Simulation summary

At the HSE06 hybrid DFT level, orthorhombic Cs3RbC4N4 (space group Fmm2) shows a mixing energy relative to RbCN and CsCN in the Pmmn structure of 1.231 meV atom⁻¹.
According to HSE06 hybrid DFT, orthorhombic CsRbC2N2 (space group Pmm2) (remark: doubtful: the cell and its end members may not have kept one structure) has a mixing energy relative to RbCN and CsCN in the Pmmn structure of 8.508 meV atom⁻¹.